Formula; System; Functional; Remark; Result
C vacancy near the interface of nitrided SiO2 on the polar faces of 4H-SiC; 3.8 Å into the 4H-SiC from interface 1, the Si face, (0001), of 4H-SiC against nitrided SiO2, at a site bonded to 4 Si; HSE06; one site in one model; "net spin polarization N↑ − N↓ in charge state -2 0.00 μ_B; shortest Si···Si separation across the vacancy, charge state -2 2.40 angstrom"
substitutional N on the Si sublattice with added H, close to the interface of SiO2 on Si(001) (model 3); 0.8 Å into the a-SiO2 from interface 1; HSE06; "one site in one model; the passivant doesn't stay bonded at the defect; its rebonding leaves an atom further out short of a bond; its depth differs with its charge"; net spin polarization N↑ − N↓ in charge state -2 0.00 μ_B
V_O–N complex near the SiO2/GaN(1-100) interface; 0.7 Å into the a-SiO2 from interface 1; HSE06; one site in one model; "net spin polarization N↑ − N↓ in charge state 0 1 μ_B; shortest bond length of the N atom, to Si, charge state 0 1.694 angstrom; IAO charge of the N atom, charge state 0 -1.09 e; maximum Hirshfeld spin moment on a single atom (N), charge state 0 0.77 μ_B"
O vacancy with added Cl near the amorphous HfO2/amorphous SiO2 interface; 0.3 Å into the a-HfO2 from interface 1; HSE06; one site in one model; "net spin polarization N↑ − N↓ in charge state 0 1 μ_B; shortest bond length of the Cl atom, to Si, charge state 0 2.058 angstrom; IAO charge of the Cl atom, charge state 0 -0.17 e; maximum Hirshfeld spin moment on a single atom (Hf), charge state 0 0.48 μ_B"
N_O + F near the interface of amorphous SiO2 on amorphous InGaZnO4; 6.5 Å into the a-InGaZnO4 from interface 1; HSE06; one site in one model; "net spin polarization N↑ − N↓ in charge state +3 1 μ_B; maximum Hirshfeld spin moment on a single atom (N), charge state +3 0.55 μ_B"
H_i near the Al2O3/In0.5Ga0.5As(110) interface; 0.2 Å into the amorphous Al2O3 from interface 2, the lower (110) face of In0.5Ga0.5As against Al2O3, bonded to 1 As at charge +1, bonded to 1 Al + 1 Ga at charge -1; HSE06; "one site in one model; the H stays a proton, with its electrons on the stack's own atoms"; "net spin polarization N↑ − N↓ in charge state 0 1 μ_B; shortest bond length of the H atom, to O, charge state 0 0.993 angstrom; IAO charge of the H atom, charge state 0 0.37 e; maximum Hirshfeld spin moment on a single atom (Ga), charge state 0 0.35 μ_B"